First-principles data

## a-HfO2 with a surface OH coverage of 6.7 per nm², MoCl5 adsorbed on a full inhibitor layer of butylphosphonic acid (bound by BuPO3H2 + OH* → PC4H10O3* + H2O; 3.3 per nm²), in-plane cell area 1.19 nm²
r2SCAN+rVV10 results
remark: not checked against measurements; one patch of a glass that a learned potential made; the adsorbed precursor has a lower state, perhaps behind a barrier
non-dissociative adsorption energy (negative if bound): -0.57 eV

## clean TiN(100), tricarbonyl(cycloheptatriene)molybdenum adsorbed on a full inhibitor layer of acetic acid (bound by AcOH → C2H3O2* + ½ H2; 5.6 per nm²), in-plane cell area 1.78 nm²
rev-vdW-DF2//r2SCAN+rVV10 results
remark: not checked against measurements
non-dissociative adsorption energy (negative if bound): -0.49 eV

## bare Cu(111), tricarbonyl(2,3-dimethylbutadiene)ruthenium adsorbed on a full inhibitor layer of butylphosphonic acid (bound by BuPO3H2 → PC4H10O3* + ½ H2; 5.4 per nm²), 1.48 nm² cell
rev-vdW-DF2//r2SCAN+rVV10 results
remark: not checked against measurements
non-dissociative adsorption energy (negative if bound): -0.39 eV

## bare Ru(0001), tetrakis(dimethylamido)hafnium adsorbed on a full inhibitor layer of 1,3-dimethylimidazol-2-ylidene (bound by IMe → C5H7N2* + ½ H2; 3.8 per nm²), less one molecule per cell,, 1.57 nm² cell
rev-vdW-DF2//r2SCAN+rVV10 results
remark: not checked against measurements
non-dissociative adsorption energy (negative if bound): -0.85 eV

## amorphous Si3N4 with 4.3 NH2 and 4.3 NH per nm², carrying the product of N-H* + RuCp2 → N-Ru(C5H5)* + CpH, H2 adsorbed, in-plane cell area 1.16 nm²
ωB97M-V//r2SCAN+rVV10 results
remark: not checked against measurements; one patch of a glass that a learned potential made; the reference surface relaxed to a lower form; the slab has a lower form
non-dissociative adsorption energy (negative if bound): -0.11 eV

## hydroxylated monoclinic ZrO2(-111) facet bearing 4.5 bridging OH groups per square nanometer, H2O adsorbed on a full inhibitor layer of (dimethylamino)trimethylsilane (bound by SiMe3(NMe2) + H* → SiC3H9* + C2H7N; 3.0 per nm²), in-plane cell area 1.33 nm²
optB88-vdW//r2SCAN+rVV10 results
remark: r2SCAN+rVV10 missed its lab check on layers' densities and losses
non-dissociative adsorption energy (negative if bound): -0.76 eV

## a-SiO2 with a surface OH coverage of 4.1 per nm², tetrakis(dimethylamido)hafnium adsorbed on a full inhibitor layer of 1,2,4-triazole (bound by triazole + OH* → C2H2N3* + H2O; 3.4 per nm²), less one molecule per cell,, in-plane cell area 1.45 nm²
HSE06-D3(BJ)//r2SCAN+rVV10 results
remark: not checked against measurements; one patch of a glass that a learned potential made; the slab has a lower form
non-dissociative adsorption energy (negative if bound): -1.06 eV

## H-passivated 4H-SiC(0001) with one H atom per top-layer Si, tetrakis(dimethylamido)hafnium adsorbed, in-plane cell area 0.98 nm²
HSE06-D3(BJ)//r2SCAN+rVV10 results
remark: not checked against measurements; on the hexagonally stacked one of this polytype's two terraces
non-dissociative adsorption energy (negative if bound): -0.80 eV

## H/Ge(100)-(2×1) at one H per dimer atom, PH3 adsorbed, in-plane cell area 1.28 nm²
ωB97M-V//r2SCAN+rVV10 results
remark: not checked against measurements
non-dissociative adsorption energy (negative if bound): -0.30 eV

## Cu2O(100) surface bearing 5.6 bridging OH groups per nm², representing the native oxide of copper, bis(ethylcyclopentadienyl)ruthenium adsorbed on a full inhibitor layer of aniline (bound by aniline + OH* → C6H6N* + H2O; 4.2 per nm²), less one molecule per cell,, in-plane cell area 1.43 nm²
r2SCAN+rVV10 results
remark: not checked against measurements
non-dissociative adsorption energy (negative if bound): -0.81 eV

## bare tetragonal W2N(001), of the β-Mo2N type, MoO2Cl2 adsorbed, in-plane cell area 1.46 nm²
RPBE//r2SCAN+rVV10 results
remark: not checked against measurements; its electronic state is in doubt; the slab has a lower form
non-dissociative adsorption energy (negative if bound): -4.20 eV

## bare Mo(110) surface, trimethylgallium adsorbed on a full inhibitor layer of aniline (bound by aniline → C6H6N* + ½ H2; 2.6 per nm²), less one molecule per cell,, in-plane cell area 1.54 nm²
optB88-vdW//r2SCAN+rVV10 results
remark: not checked against measurements
non-dissociative adsorption energy (negative if bound): -1.65 eV

## a-TiO2 with a surface OH coverage of 4.1 per nm², tetrakis(dimethylamido)titanium adsorbed on a full inhibitor layer of (dimethylamino)trimethylsilane (bound by SiMe3(NMe2) + H* → SiC3H9* + C2H7N; 3.4 per nm²), in-plane cell area 1.46 nm²
HSE06-D3(BJ)//r2SCAN+rVV10 results
remark: not checked against measurements; one patch of a glass that a learned potential made
non-dissociative adsorption energy (negative if bound): -0.71 eV

## a-Al2O3 with a surface OH coverage of 7.2 per nm², GeCl4 adsorbed, in-plane cell area 1.11 nm²
rev-vdW-DF2//r2SCAN+rVV10 results
remark: not checked against measurements; includes a surface proton's move; one patch of a glass that a learned potential made; the slab has a lower form
non-dissociative adsorption energy (negative if bound): -0.71 eV

## bare Ir(111) surface, MoO2Cl2 adsorbed, in-plane cell area 1.02 nm²
rev-vdW-DF2//r2SCAN+rVV10 results
remark: this method missed its lab check on desorption; the adsorbed molecule has a nearly broken bond
non-dissociative adsorption energy (negative if bound): -1.79 eV

## amorphous MoO3 surface bearing 4.1 OH groups per square nanometer, a model of the native oxide on Mo metal, HfCl4 adsorbed on a full inhibitor layer of acetylacetone (enol) (bound by Hacac + OH* → C5H7O2* + H2O; 4.1 per nm²), less one molecule per cell,, in-plane cell area 1.46 nm²
rev-vdW-DF2//r2SCAN+rVV10 results
remark: not checked against measurements; a better pose may have been missed; one patch of a glass that a learned potential made; the inhibitor has turned some surface atoms into loose molecules, and may etch; the reference layer relaxed to a lower form
non-dissociative adsorption energy (negative if bound): -0.85 eV